Computed values

1. amorphous InGaZnO4 of low density (5.53 g/cm³), Ga atom (bonded to 5 O at 1.83 to 1.98 Å), defect-free, quenched sample 5: LAK on r2SCAN geometries (remark: such values missed their lab check; a learned potential made the glass) C_Q (e²qQ/h) of ⁷¹Ga -7.0 MHz
2. etch reaction of Si(SiH3)F2-SiH3 with NH4⁺/F⁻ (silicon cluster model, Si-Si bond breaking, aqueous), 3 extra explicit H2O, [preassociated etchant] = 1 M, associative mechanism: ωB97M-V/SMD//B3LYP-D4 (remark: this method missed its lab check; no saddle was found, so a constrained structure stands in for it) electronic energy of TS1 (Si–F bond formation) relative to the isolated reactants -33.3 kJ mol⁻¹
3. the gas-phase ion-pair formation e⁻ + Si(nBu)Cl2 → Si(nBu)Cl⁺ + Cl⁻ + e⁻: CCSD(T)//ωB97X-D3(BJ) (remark: not checked against measurements) reaction threshold energy from thermochemistry at 0 K 7.82 eV
4. gas-phase reaction TaH3Cp2 → TaH2Cp2 + H: a collision-limit estimate on CCSD(T)//PBE0-D3(BJ) with Lindemann falloff (remark: not checked against measurements) log10(k_max / s⁻¹) at 300 °C in 100 Pa N2, with k_max an upper bound on the rate constant -7.5
5. the gas-phase dissociative electron attachment e⁻ + TeO → Te⁻ + O: ωB97M-V//ωB97X-D3(BJ) (remark: not checked against measurements) reaction threshold energy from thermochemistry at 0 K 1.66 eV
6. clean RuAl(110), N atom (in C6H18N3Si; bonded to 2 C and Si, and to Ru of the surface) of reacted SiH(NMe2)3 (split into C6H18N3Si (on Ru) and H (on Ru)), at a coverage of 1.00/nm²: RPBE ΔSCF on r2SCAN+rVV10 geometries (remark: its lab check passed, but had no case like this; other products may be lower) binding energy Eb of the nitrogen 1s level with respect to the Fermi energy after calibration to one experimental line 398.80 eV
7. amorphous HfO2 with 6.7×10¹⁴ OH/cm², reaction O-H* + RuCp2 → O-Ru(C5H5)* + CpH (RuCp2 = bis(cyclopentadienyl)ruthenium), surface cell area 1.19 nm²: r2SCAN+rVV10 (remark: one patch of a glass that a learned potential made) ΔZPE‡ relative to the separated reactants 0.00 eV
8. dissociation of adsorbed MoO(N(CH3)2) into adsorbed MoO and adsorbed N(CH3)2 on Mo(321): optB88-vdW//rev-vdW-DF2 (remark: this method puts whole depositions too far uphill) energy of reaction with all species adsorbed separately -0.50 eV